Simulation summary

Q: What does PBE0 give for Y on Al's site next to a vacancy of Al in alpha-Al2O3 (space group R-3c) (remark: the host may rearrange around Y_Al–v_Al(+3); Y_Al–v_Al(+2) can rearrange into a lower defect; the host may rearrange around Y_Al–v_Al(+2); Y_Al–v_Al can rearrange into a lower defect)?
A: The transition level above valence band (+3/+2) is 0.46 eV.